First-principles data

| formula | case | functional | remark | Hf Bader charge averaged over 2 atoms located 1.7 Å from the center of the defect [e] | O Bader charge averaged over 2 atoms located 2.4 Å from the center of the defect [e] | O Bader charge averaged over 2 atoms located 2.8 Å from the center of the defect [e] | Hf Bader charge averaged over 2 atoms located 2.9 Å from the center of the defect [e] | O Bader charge averaged over 2 atoms located 3.0 Å from the center of the defect [e] | Hf Bader charge averaged over 2 atoms located 3.3 Å from the center of the defect [e] |
|---|---|---|---|---|---|---|---|---|---|
| baddeleyite-type HfO$_2$ | V$_{\mathrm{O}}$-V$_{\mathrm{O}}$ complex, 0 charge state, on the oxygen site with 4 hafnium neighbors between 2.14 and 2.25 Å | r²SCAN | the vacancy's electrons may be shared out unevenly | 1.85 | -1.32 | -1.37 | 2.44 | -1.37 | 2.39 |